First-principles data

A neutral Rh monovacancy (V$_{\mathrm{Rh}}$) (next to 4 Mg, 6 Rh and 4 Ti) in tetragonal MgTi$_{2}$Rh$_{3}$ (space group P4/mmm) (relative to the pure elements, supercell of 24 atoms) was studied in DFT (PBEsol), where its defect formation energy equals 2.36 eV.
Within SOGGA, NaLiTaNbTe4 (space group C2/m) (remark: doubtful: it includes the strain energy of another functional's geometry) is found to have a formation energy referenced to the P$\bar{3}$m1 phases of NaLiNb$_{2}$Te$_{4}$ and NaLiTa$_{2}$Te$_{4}$ of -0.938 meV/atom.